Formula  Case  Functional  Remark  Length of the O–Hf bond [angstrom]  Substrate–adsorbate bond distance d(O–Zr) [angstrom]
surface-fluorinated monoclinic HfO2(001) bearing 7.6 bridging fluorine atoms per square nanometer  surface O atom (bonded to 2 Hf, and to Zr of the adsorbate; 0.2 Å below the adsorbate-free surface's top heavy atom) beside intact adsorbed ZrCl4, areal coverage of 0.95 per square nanometer  r²SCAN+rVV10  one of several forms of this termination; the surface is metastable, as it has a lower form  2.05  2.08